Within r2SCAN with HSE06 band edges, O on N's site in ScAlN2 in Pmc21 (site 2b at 0.5 0.36 0.1, in the growth that favours it most) is found to have a formation energy with the Fermi level at midgap of -0.35 eV.

Within r2SCAN with HSE06 band edges, a vanadium atom occupying a hafnium lattice site in ordered CaHf₀.₅Zr₀.₅O₃ in P2₁/c (under the most favorable growth conditions for the defect) is found to have a formation energy with the Fermi level at midgap of 0.60 eV.

A chlorine atom occupying an oxygen lattice site in Pb₂Ti₃O₈ in C2/m (4i, frac. coords. 0.4 0 0.54, growth conditions minimizing the defect's E_form) was studied in r2SCAN+rVV10 with HSE06 band edges (remark: further charges may be stable), where its formation energy with the Fermi level at midgap equals 0.62 eV.

An oxygen atom occupying a fluorine lattice site in Sr₂TeF₂ in I4/mmm (under the most favorable growth conditions for the defect) was studied in r2SCAN with HSE06 band edges, where its formation energy with the Fermi level at midgap equals -0.85 eV.

An aluminum atom occupying a germanium lattice site in CaGeSiO₅ in C2/c (under the most favorable growth conditions for the defect) was studied in r2SCAN with HSE06 band edges (remark: further charges may be stable), where its formation energy with the Fermi level at midgap equals 0.15 eV.

An antimony atom occupying a germanium lattice site in Ga₂GeO₅ in Cmcm (under the most favorable growth conditions for the defect) was studied in r2SCAN with HSE06 band edges (remark: further charges may be stable), where its formation energy with the Fermi level at midgap equals -0.34 eV.

An aluminum atom occupying a germanium lattice site in ilmenite-type MgGeO₃ (under the most favorable growth conditions for the defect) was studied in r2SCAN with HSE06 band edges (remark: further charges may be stable), where its formation energy with the Fermi level at midgap equals 0.63 eV.

A magnesium atom occupying a gallium lattice site in SrGa₂O₄ in P2₁ (at (0.29, 0.33, 0.81) on Wyckoff site 2a, growth optimized to form this defect) was studied in r2SCAN with HSE06 band edges, where its formation energy with the Fermi level at midgap equals 1.36 eV.

Within r2SCAN with HSE06 band edges, interstitial O in BaW2TeO9 in P21 (in the growth that favours it most) (remark: further charges may be stable) is found to have a formation energy with the Fermi level at midgap of 2.24 eV.

A boron atom occupying an indium lattice site in ZnInGaO₄ in R3m (under the most favorable growth conditions for the defect) was studied in r2SCAN with HSE06 band edges, where its formation energy with the Fermi level at midgap equals 2.96 eV.

Within r2SCAN with HSE06 band edges, a fluorine atom occupying an oxygen lattice site in Cu₃POSe₃ in Cm (under the most favorable growth conditions for the defect) is found to have a formation energy with the Fermi level at midgap of 0.38 eV.

An oxygen-on-fluorine antisite defect in NaY(PO₄)F in C2/m (under the most favorable growth conditions for the defect) was studied in r2SCAN with HSE06 band edges (remark: further charges may be stable), where its formation energy with the Fermi level at midgap equals 0.40 eV.

A boron interstitial in Na₂BeB₂O₅ in C2/c (under the most favorable growth conditions for the defect) was studied in r2SCAN with HSE06 band edges (remark: further charges may be stable), where its formation energy with the Fermi level at midgap equals 3.11 eV.

Within r2SCAN with HSE06 band edges, a fluorine interstitial in YOF in P2₁/c (under the most favorable growth conditions for the defect) (remark: further charges may be stable) is found to have a formation energy with the Fermi level at midgap of -0.12 eV.

A nitrogen atom occupying an oxygen lattice site in BaWO₄-II (crystallographic site 4e at (0.22, 0.73, 0.55), synthesis conditions most favoring the defect) was studied in r2SCAN with HSE06 band edges, where its formation energy with the Fermi level at midgap equals 2.20 eV.

A manganese atom occupying a magnesium lattice site in BaMgO₂ in P4/nmm (under the most favorable growth conditions for the defect) was studied in r2SCAN with HSE06 band edges, where its formation energy with the Fermi level at midgap equals -0.75 eV.

Within r2SCAN with HSE06 band edges, a lanthanum atom occupying a barium lattice site in Ruddlesden–Popper Ba₃Zr₂O₇ (crystallographic site 4e at (0, 0, 0.19), synthesis conditions most favoring the defect) (remark: further charges may be stable) is found to have a formation energy with the Fermi level at midgap of -1.11 eV.

A molybdenum atom occupying a vanadium lattice site in scheelite-type YVO₄ (under the most favorable growth conditions for the defect) was studied in r2SCAN with HSE06 band edges (remark: further charges may be stable), where its formation energy with the Fermi level at midgap equals -1.10 eV.

Al on Ti's site in TiSn9O20 in C2/m (in the growth that favours it most) was studied in r2SCAN with HSE06 band edges (remark: further charges may be stable), where its formation energy with the Fermi level at midgap equals 1.11 eV.

A vanadium-on-tungsten antisite defect in V₂WO₈ in Cm (under the most favorable growth conditions for the defect) was studied in r2SCAN with HSE06 band edges, where its formation energy with the Fermi level at midgap equals 1.31 eV.

Within r2SCAN with HSE06 band edges, a tungsten atom occupying an antimony lattice site in double perovskite Ba₂YSbO₆ (under the most favorable growth conditions for the defect) (remark: further charges may be stable) is found to have a formation energy with the Fermi level at midgap of -0.46 eV.

Cr on Nb's site in B-Nb2O5 in C2/c (in the growth that favours it most) was studied in r2SCAN with HSE06 band edges, where its formation energy with the Fermi level at midgap equals 1.66 eV.

Within r2SCAN with HSE06 band edges, an oxygen-on-nitrogen antisite defect in ZnGa₃ON₃ in P1 (Wyckoff position 1a at (0.15, 0.33, 0.44), chemical potentials set by the host's decomposition phases) is found to have a formation energy with the Fermi level at midgap of -0.48 eV.

A chlorine atom occupying an oxygen lattice site in Hg₂(AsO₄)F in C2/c (8f (0.14, 0.3, 0.36), at equilibrium with the competing phases the host would decompose into) was studied in r2SCAN with HSE06 band edges, where its formation energy with the Fermi level at midgap equals 0.89 eV.

Within r2SCAN with HSE06 band edges, an antimony atom occupying a tin lattice site in Ba₂Sn₃O₈ in C2/m (at (0, 0, 0) on Wyckoff site 2a, growth optimized to form this defect) (remark: further charges may be stable) is found to have a formation energy with the Fermi level at midgap of -0.91 eV.

An indium interstitial in In₂MoO₆ in P4₂/mnm (under the most favorable growth conditions for the defect) was studied in r2SCAN with HSE06 band edges (remark: further charges may be stable), where its formation energy with the Fermi level at midgap equals -1.76 eV.

Mn on Dy's site in RbDyO2 in R-3m (in the growth that favours it most) was studied in r2SCAN with HSE06 band edges, where its formation energy with the Fermi level at midgap equals 1.42 eV.

Within r2SCAN with HSE06 band edges, a bromine interstitial in Ba₂(BO₃)Br in P3̄m1 (under the most favorable growth conditions for the defect) (remark: further charges may be stable) is found to have a formation energy with the Fermi level at midgap of -0.47 eV.

Nb on Mo's site in Cu2MoO4 in Fddd (in the growth that favours it most) was studied in r2SCAN with HSE06 band edges (remark: further charges may be stable), where its formation energy with the Fermi level at midgap equals 0.73 eV.

Within r2SCAN with HSE06 band edges, a molybdenum atom occupying an arsenic lattice site in orthorhombic As₂O₅ (Wyckoff position 4a at (0.12, 0.65, 0.9), chemical potentials set by the host's decomposition phases) is found to have a formation energy with the Fermi level at midgap of 0.16 eV.

Within r2SCAN with HSE06 band edges, Gd on Ba's site in Ba3(AsO4)2 in R-3m (site 3a at 0 0 0, in the growth that favours it most) is found to have a formation energy with the Fermi level at midgap of 0.86 eV.

Within r2SCAN with HSE06 band edges, a fluorine atom occupying an oxygen lattice site in TbBi₂O₄Br in P4/mmm (under the most favorable growth conditions for the defect) is found to have a formation energy with the Fermi level at midgap of -0.51 eV.